DFT results

LDA on r²SCAN+rVV10 geometries gives a vacuum-separated Hf0.5Zr0.5O2 (-111) slab containing 6 cation layers and constructed from the monoclinic structure (space group P21/c) (layer-ordered Hf/Zr, no adsorbates, 2 Dy on Hf sites with 1 O vacancy per 44 Å² cell, dopants in the middle layers) (remark: not checked against measurements) an incorporation energy per Dy dopant from C-type Dy2O3, with monoclinic HfO2 as by-product of 0.659 eV per Dy and a magnitude of the doping-induced change in the vacuum-level step of 0.12 eV.